Relaxed structures from a DFT study of the etch step (*Ge)3GeI + HI(g) → (*Ge)2GeI2 + *GeH (HI breaking the Ge-Ge back bond) on Ge(111), with one H on each top Ge atom

They can include metastable forms and reference structures, such as a clean host or a free molecule. Learned potentials proposed many of the starting structures, and made any amorphous part.

A slab (Ge54H18I2), relaxed in r2SCAN+rVV10 with the first 27 atoms held:
74
Lattice="11.9997 0 0 -5.9999 10.3921 0 0 0 27.5" pbc="T T F"
H 0 0 6
H 4 0 6
H 8 0 6
H -2 3.464 6
H 2 3.464 6
H 6 3.464 6
H -4 6.928 6
H 0 6.928 6
H 4 6.928 6
Ge 0 0 7.541
Ge 4 0 7.541
Ge 8 0 7.541
Ge -2 3.464 7.541
Ge 2 3.464 7.541
Ge 6 3.464 7.541
Ge -4 6.928 7.541
Ge 0 6.928 7.541
Ge 4 6.928 7.541
Ge 0 2.309 8.358
Ge 4 2.309 8.358
Ge 8 2.309 8.358
Ge -2 5.773 8.358
Ge 2 5.773 8.358
Ge 6 5.773 8.358
Ge -4 9.237 8.358
Ge 0 9.237 8.358
Ge 4 9.237 8.358
Ge 0.003 2.308 10.795
Ge 4.001 2.303 10.793
Ge 8 2.307 10.792
Ge -1.997 5.772 10.795
Ge 2 5.771 10.795
Ge 6.004 5.772 10.795
Ge -3.991 9.24 10.794
Ge -0.003 9.237 10.794
Ge 4.003 9.237 10.794
Ge 2.003 1.153 11.62
Ge 6.004 1.152 11.613
Ge 10.001 1.154 11.609
Ge 0.003 4.616 11.616
Ge 4.003 4.614 11.606
Ge 8.004 4.614 11.608
Ge -1.996 8.079 11.62
Ge 2.002 8.081 11.606
Ge 6.009 8.084 11.605
Ge 10.001 1.152 14.046
Ge 8.004 4.611 14.045
Ge 6.036 8.097 14.049
Ge 6 1.149 14.053
Ge 2.003 1.15 14.063
Ge 0.004 4.615 14.057
Ge 4.006 4.587 14.051
Ge -1.997 8.08 14.062
Ge 1.98 8.094 14.051
Ge 4.012 6.928 14.747
Ge -0.003 0.008 14.845
Ge 8.006 0.005 14.844
Ge -1.996 3.458 14.834
Ge 1.999 3.458 14.85
Ge 6.014 3.455 14.844
Ge -3.988 6.909 14.843
Ge 0 6.92 14.85
Ge -1.995 10.388 14.846
H 4.019 0.001 16.385
H 8.007 0.001 16.383
H 11.981 0.013 16.382
H 2.009 3.459 16.389
H 6.014 3.454 16.383
H 10.001 3.454 16.375
H 0.008 6.924 16.389
H 8.013 6.89 16.38
I 4.04 6.939 17.333
H 6.34 8.269 18.189
I -4.376 9.011 18.865

A slab (Ge54H18I2), relaxed in r2SCAN+rVV10 with the first 27 atoms held:
74
Lattice="11.9997 0 0 -5.9999 10.3921 0 0 0 27.5" pbc="T T F"
H 0 0 6
H 4 0 6
H 8 0 6
H -2 3.464 6
H 2 3.464 6
H 6 3.464 6
H -4 6.928 6
H 0 6.928 6
H 4 6.928 6
Ge 0 0 7.541
Ge 4 0 7.541
Ge 8 0 7.541
Ge -2 3.464 7.541
Ge 2 3.464 7.541
Ge 6 3.464 7.541
Ge -4 6.928 7.541
Ge 0 6.928 7.541
Ge 4 6.928 7.541
Ge 0 2.309 8.358
Ge 4 2.309 8.358
Ge 8 2.309 8.358
Ge -2 5.773 8.358
Ge 2 5.773 8.358
Ge 6 5.773 8.358
Ge -4 9.237 8.358
Ge 0 9.237 8.358
Ge 4 9.237 8.358
Ge 0.002 2.309 10.796
Ge 4.001 2.304 10.793
Ge 8.003 2.308 10.793
Ge -1.997 5.771 10.796
Ge 2 5.771 10.795
Ge 6.003 5.772 10.795
Ge -3.994 9.238 10.793
Ge -0.002 9.237 10.793
Ge 4.002 9.237 10.795
Ge 2.002 1.152 11.616
Ge 6.005 1.153 11.608
Ge 10.003 1.153 11.613
Ge 0.003 4.616 11.618
Ge 4.003 4.614 11.606
Ge 8.004 4.616 11.613
Ge -1.997 8.079 11.617
Ge 2.001 8.081 11.606
Ge 6.007 8.082 11.607
Ge 6.012 1.156 14.047
Ge 1.996 1.153 14.058
Ge 10.005 1.152 14.052
Ge 0.004 4.615 14.059
Ge 4.005 4.591 14.05
Ge 8.005 4.615 14.052
Ge -1.997 8.073 14.059
Ge 1.984 8.091 14.05
Ge 6.028 8.093 14.05
Ge 4.01 -0.001 14.815
Ge 8.008 0.001 14.845
Ge -1.996 3.459 14.838
Ge 6.012 3.459 14.845
Ge -3.993 6.915 14.849
Ge 4.008 6.925 14.766
Ge -0.001 0.001 14.851
Ge 2.001 3.459 14.851
Ge 0.003 6.921 14.85
H 4.038 0.015 16.365
H 8.001 0 16.384
H 11.996 0.001 16.388
H 6.009 3.448 16.384
H 2.01 3.453 16.39
H 10.003 3.455 16.379
H 0.005 6.927 16.39
H 8.009 6.911 16.387
I 4.026 6.929 17.332
H -3.07 9.797 17.755
I -4.089 9.213 18.874

A slab (Ge54H18I2), relaxed in r2SCAN+rVV10 with the first 27 atoms held:
74
Lattice="11.9997 0 0 -5.9999 10.3921 0 0 0 27.5" pbc="T T F"
H 0 0 6
H 4 0 6
H 8 0 6
H -2 3.464 6
H 2 3.464 6
H 6 3.464 6
H -4 6.928 6
H 0 6.928 6
H 4 6.928 6
Ge 0 0 7.541
Ge 4 0 7.541
Ge 8 0 7.541
Ge -2 3.464 7.541
Ge 2 3.464 7.541
Ge 6 3.464 7.541
Ge -4 6.928 7.541
Ge 0 6.928 7.541
Ge 4 6.928 7.541
Ge 0 2.309 8.358
Ge 4 2.309 8.358
Ge 8 2.309 8.358
Ge -2 5.773 8.358
Ge 2 5.773 8.358
Ge 6 5.773 8.358
Ge -4 9.237 8.358
Ge 0 9.237 8.358
Ge 4 9.237 8.358
Ge 0.002 2.31 10.793
Ge 4.003 2.304 10.793
Ge 8.003 2.309 10.795
Ge -1.998 5.771 10.796
Ge 2.001 5.772 10.795
Ge 6.004 5.771 10.795
Ge -3.994 9.237 10.793
Ge -0.002 9.238 10.794
Ge 4.001 9.238 10.794
Ge 2.001 1.154 11.609
Ge 6.005 1.153 11.616
Ge 10.005 1.154 11.612
Ge 0.004 4.616 11.614
Ge 4.004 4.613 11.606
Ge 8.003 4.616 11.617
Ge -1.996 8.079 11.616
Ge 2.001 8.083 11.608
Ge 6.005 8.082 11.606
Ge 1.995 1.157 14.047
Ge 4.006 4.59 14.05
Ge 6.025 8.091 14.049
Ge 6.012 1.153 14.057
Ge 10.005 1.153 14.05
Ge 0.005 4.616 14.054
Ge 8.004 4.613 14.059
Ge -1.995 8.072 14.058
Ge 1.982 8.094 14.052
Ge 0.003 0.001 14.845
Ge 4 -0.001 14.813
Ge 8.014 0.003 14.85
Ge -1.991 3.459 14.839
Ge 2.001 3.46 14.847
Ge -3.992 6.919 14.849
Ge 4.004 6.924 14.765
Ge 6.011 3.457 14.852
Ge 0.005 6.918 14.851
H 0.013 0 16.384
H 3.98 0.016 16.362
H 8.023 0.007 16.387
H 2.009 3.448 16.386
H 6.006 3.45 16.391
H -1.987 3.456 16.38
H -3.991 6.926 16.388
H 0.007 6.916 16.388
I 4.002 6.925 17.33
H -0.813 9.808 17.702
I 0.14 9.273 18.9
